Simulation summary

At the HSE12s level, ScGa2AlN4 in Pmm2 (+2% uniaxial strain along [100]) shows a calculated band gap of 3.8 eV.
According to HSE12, Mg₂PbSiSb₄ in I4̄ (ε_biax = -1.6% in the (001) plane) has a calculated band gap of 0.8 eV.
At the HSEsol level, Ge2Sn7C in R3m shows a calculated band gap of 0.0 eV.
According to PBEsol, YRu₂Ga₂B in P4/mmm has a calculated band gap of 0.0 eV.
At the MVS level, Tl₂ZrBr₆ in C2/m shows a calculated band gap of 3.0 eV.
At the HSE06 level, HfAg₂In in F4̄3m shows a calculated band gap of 0.0 eV.
In experiments on unstrained SiO2 (phase not stated), the band gap is 9.0 eV (indirect). According to DD-RSH-CAM, low cristobalite (SiO₂) (ε_biax = +0.5% in the (001) plane) has a calculated band gap of 10.8 eV.
According to HSE06, NbNi₅ in P6̄2m has a calculated band gap of 0.0 eV.
According to HSE12, NaGaAs in C2/m (6 GPa) has a calculated band gap of 1.2 eV.
At the HSE06 level, Rb₂Li₂ThO₄ in C2/m shows a calculated band gap of 5.0 eV.
According to PBEsol, Al5P4As in I-4m2 (at 1 GPa) has a calculated band gap of 1.3 eV.
At the HSEsol level, Mg3ZnO4 in C2/m (at 1.5 GPa) shows a calculated band gap of 5.1 eV.